Simulation summary

| Formula | Case | Method | Remark | ¹⁷O C_Q [MHz] | η_Q |
|---|---|---|---|---|---|
| InGaZnO4 (amorphous, low density, 4.75 g/cm³) | O atom (bonded to 4 In at 2.12 to 2.38 Å), sample 2, generated by quenching, no defect introduced | r²SCAN | such values missed their lab check; a learned potential made the glass | 2.52 | 0.44 |